First-principles data

ThLaSe2 [P4/mmm] / PBEsol / atomic volume 26.1 Å^3/atom
Zr7Al2ZnN11 [P31m] / r²SCAN / atomic volume 12.2 Å^3/atom